C on O's site near the interface of amorphous SiO2 on amorphous InGaZnO4 (model 2), 2.0 Å into the amorphous InGaZnO4 from interface 1 | TASK (remark: one site in one model; a metastable level in HSE06; a nearby site is lower; a lower state of another sort isn't counted; includes a wider rearrangement of the stack; the same calculation in HSE06 missed its lab check) | trap energy ET − EV for the +2/+1 transition, with respect to the a-InGaZnO4 valence band 1.41 eV
O vacancy in the vicinity of the a-InGaZnO4/a-Al2O3 interface, distance to interface 2 = 6.6 Å, in a-InGaZnO4, nearest neighbors 2 × Ga, 1 × In, 1 × Zn | HSE06 hybrid DFT (remark: one site in one model; the glass itself may hold the carrier; includes a wider rearrangement of the stack; not converged with the cell's size; a lower structure may be missing; this method missed its lab check) | trap energy ET − EV for the +2/0 transition, with respect to the a-InGaZnO4 valence band 2.50 eV | (+2/0) charge transition level below the CBM of amorphous InGaZnO4 0.12 eV | trap energy ET − EV for the +2/0 transition, with respect to the a-Al2O3 valence band 2.44 eV | (+2/0) charge transition level below the CBM of amorphous Al2O3 3.00 eV